DFT results

At the RPBE//r²SCAN+rVV10 level, the removal of one surface atom as WF6(g) on F/W(110) with 14.2 F atoms nm⁻² adsorbed on the originally clean surface (periodic surface cell, 0.85 nm² in area) (remark: not checked against measurements; an upper bound) shows a removal energy of the most easily removed site found, with surface species providing any ligands of 2.76 eV.
According to rev-vdW-DF2//r²SCAN+rVV10, the removal of one surface atom as PtBr(g) on Br/Pt(111) with 7.5 Br atoms nm⁻² adsorbed on the originally clean surface (periodic surface cell, 0.80 nm² in area) (remark: not checked against measurements; a rebuilt layer, which a real surface needn't reach; an upper bound) has a removal energy of the most easily removed site found, with surface species providing any ligands of 4.43 eV.
At the rev-vdW-DF2//r²SCAN+rVV10 level, the removal of one surface atom as SiBr4(g) on Si(100) slab with Br surface coverage of 10.2 atoms per square nanometre, built from the bare p(2×2) surface with buckled dimers (periodic surface cell, 1.18 nm² in area) (remark: not checked against measurements; a rebuilt layer, which a real surface needn't reach; an upper bound) shows a removal energy of the most easily removed site found, with surface species providing any ligands of 1.23 eV.
According to RPBE//r²SCAN+rVV10, the removal of one surface atom as Al(g) on O/Al(111) with 4.8 O atoms nm⁻² adsorbed on the originally clean surface (periodic surface cell, 0.83 nm² in area) (remark: not checked against measurements; an upper bound) has a removal energy of the most easily removed site found, with surface species providing any ligands of 3.99 eV.
At the rev-vdW-DF2//r²SCAN+rVV10 level, the removal of one surface atom as H2O(g) on fluorinated monoclinic ZrO2(001), with 7.5 bridging F per nm², after adsorbing 1.9 HF per nm² (1.07 nm² cell) (remark: not checked against measurements; an upper bound) shows a removal energy of the most easily removed site found, with surface species providing any ligands of 1.56 eV.
According to r²SCAN+rVV10, the removal of one surface atom as SiF3(g) on Si0.5Ge0.5(100)-(2×1), with one H on each dimer atom, after adsorbing 3.3 HF per nm² (1.23 nm² cell) (remark: not checked against measurements; a rebuilt layer, which a real surface needn't reach; an upper bound; one random arrangement of the alloy) has a removal energy of the most easily removed site found, with surface species providing any ligands of 3.08 eV.
According to RPBE//r²SCAN+rVV10, the removal of one surface atom as SnCl4(g) on initially bare rutile SnO2(110), after replacing 4.7 O per nm² by 2 Cl each (1.29 nm² cell) (remark: not checked against measurements; an upper bound; sensitive to the slab's thickness) has a removal energy of the most easily removed site found, with surface species providing any ligands of 0.06 eV.
At the RPBE//r²SCAN+rVV10 level, the removal of one surface atom as RuCl4(g) on initially bare RuAl(110), after adsorbing 8.0 Cl per nm² (1.00 nm² cell) (remark: not checked against measurements; an upper bound; r2SCAN+rVV10's magnetism here may be an artefact) shows a removal energy of the most easily removed site found, with surface species providing any ligands of 5.16 eV.
At the r²SCAN+rVV10 level, the removal of one surface atom as HfCl4(g) on initially adsorbate-free monoclinic HfO2(001) (restructured, HCl uptake of 5.7 molecules nm⁻²) (periodic surface cell, 1.05 nm² in area) (remark: not checked against measurements; a rebuilt layer, which a real surface needn't reach; an upper bound) shows a removal energy of the most easily removed site found, with surface species providing any ligands of 4.52 eV.
According to r²SCAN+rVV10, the removal of one surface atom as CuBr(g) on Br/Cu(100) with 15.8 Br atoms nm⁻² adsorbed on the originally clean surface (periodic surface cell, 1.01 nm² in area) (remark: not checked against measurements; a rebuilt layer, which a real surface needn't reach; an upper bound) has a removal energy of the most easily removed site found, with surface species providing any ligands of 2.88 eV.
At the RPBE//r²SCAN+rVV10 level, the removal of one surface atom as IrBr2(g) on initially bare Ir(111), after adsorbing 11.8 Br per nm² (0.76 nm² cell) (remark: not checked against measurements; a rebuilt layer, which a real surface needn't reach; an upper bound) shows a removal energy of the most easily removed site found, with surface species providing any ligands of 2.21 eV.
According to HSE06//r²SCAN+rVV10, the removal of one surface atom as H2O(g) on initially pristine wurtzite ZnO(10-10) with HF adsorbed at 6.0 nm⁻² (periodic surface cell, 1.34 nm² in area) (remark: not checked against measurements; a rebuilt layer, which a real surface needn't reach; an upper bound) has a removal energy of the most easily removed site found, with surface species providing any ligands of 1.28 eV.
According to rev-vdW-DF2//r²SCAN+rVV10, the removal of one surface atom as H2O(g) on HF-covered hydroxylated α-Al2O3(0001) (bridging OH 15.3 nm⁻², HF 4.4 nm⁻²) (periodic surface cell, 1.37 nm² in area) (remark: not checked against measurements; a rebuilt layer, which a real surface needn't reach; an upper bound) has a removal energy of the most easily removed site found, with surface species providing any ligands of 0.69 eV.
According to HSE06//r²SCAN+rVV10, the removal of one surface atom as ZnBr2(g) on OH-covered am-InGaZnO4 in a rearranged geometry, with 5.2 × 10¹⁴ OH/cm² replaced by Br (periodic surface cell, 1.16 nm² in area) (remark: not checked against measurements; a rebuilt layer, which a real surface needn't reach; an upper bound; one patch of a glass that a learned potential made) has a removal energy of the most easily removed site found, with surface species providing any ligands of 1.99 eV.
At the rev-vdW-DF2//r²SCAN+rVV10 level, the removal of one surface atom as InF3(g) on InP (110) surface, bare before adsorption, with 16.3 × 10¹⁴ F atoms/cm² adsorbed (periodic surface cell, 1.47 nm² in area) (remark: not checked against measurements; a rebuilt layer, which a real surface needn't reach; an upper bound) shows a removal energy of the most easily removed site found, with surface species providing any ligands of 3.05 eV.
According to r²SCAN+rVV10, the removal of one surface atom as H2O(g) on HF/β-Ga2O3(010) (reconstructed, initially bare, HF coverage 15.3 nm⁻²) (periodic surface cell, 1.37 nm² in area) (remark: not checked against measurements; a rebuilt layer, which a real surface needn't reach; an upper bound) has a removal energy of the most easily removed site found, with surface species providing any ligands of 0.86 eV.